crystal	symmetry	system	theory	remark	S (900 K, doping 1e+18 cm⁻³) [μV/K]	S (900 K, doping 1e+19 cm⁻³) [μV/K]	S (900 K, doping 1e+20 cm⁻³) [μV/K]	S (900 K, doping 1e+21 cm⁻³) [μV/K]
tetragonal Ba2HfO4	I4/mmm	n-type conduction	r²SCAN + SOC	-	-618	-422	-244	-124
Ca4PNSe	Cmcm	holes	r²SCAN + SOC	-	640	448	258	107
hexagonal La2Zn6Ge3	P-62m	p-type conduction	r²SCAN + SOC	The undoped crystal's own electrons and holes change the coefficient by 10 μV/K or more up to 10²⁰ per cm³ at 300 K, up to 10²⁰ at 600 K and up to 10²¹ at 900 K, and the second set's often at heavier doping and lower temperature too. Those values, of which some even have their sign reversed, hang on the overlap, and on giving electrons and holes the same relaxation time. r2SCAN can close a real gap. HSE06 gives these bands no gap	-25	-24	-15	64
rhombohedral ordered ZnSe0.5S0.5	R3m	p-type conduction	HSE06 + SOC	-	643	446	262	121